SiCl3 in #148, biaxially strained by -2.4% in the (0001) plane, cell otherwise fixed by rev-vdW-DF2 (remark: doubtful) → harmonic average of the effective mass of holes over crystal directions 2.271 m0
Pt2CuAl in #10, uniaxially strained by +1% along [001] by r²SCAN → N(E) within ~0.2 eV of EF 0.456 states/eV per atom, mean Fermi velocity ⟨vF⟩ 5.453 10⁵ m/s, energy relative to the unstrained structure 0.484 meV atom⁻¹, uniaxial stress σ (positive in tension) 1.317 GPa
Al5N3PAs in #160 by r²SCAN → mean atomic volume 14.2 Å^3/atom
Sr4MgO5 in I4/m by MVS → harmonic average of the effective mass of holes over crystal directions 0.991 m0
Hg6S5Se in #157 by GGA-PBEsol → enthalpy of formation -0.22 eV/atom
CoPtRu2Al4 in #99, using the CoPtNi2Al4 cell parameters by HSE → calculated energy band gap 0.00 eV
La2Ni4ZnAl3 in P-4m2 by r²SCAN → N(E) within ~0.2 eV of EF 0.769 states/eV per atom
PbZn3SSe3 in Pmm2, +1.5% uniaxial strain along [010] by HSE → mean atomic volume 25.6 Å^3/atom
Lu3GaO in #221 by PBEsol+SOC → N(E) within ~0.2 eV of EF 0.576 states/eV per atom
SrRhIrGe2 in I-4m2, +0.5% biaxial strain in the (110) plane by LAK → mean atomic volume 19.9 Å^3/atom
CsRbIrCl4Br2 in I-4m2 by GGA-PBEsol → N(E) within ~0.2 eV of EF 0.784 states/eV per atom, spin polarisation near the Fermi level -64.30 %, G_VRH 6.29 GPa, modulus of elasticity (Hill average) 16.19 GPa, stiffness matrix element C11 22.98 GPa, stiffness matrix element C12 6.75 GPa
Ir4AgCu in #38, uniaxially strained by +1.2% along [010] by r²SCAN → N(E) within ~0.2 eV of EF 1.188 states/eV per atom, energy relative to the unstrained structure 1.865 meV atom⁻¹, uniaxial stress σ (positive in tension) 2.936 GPa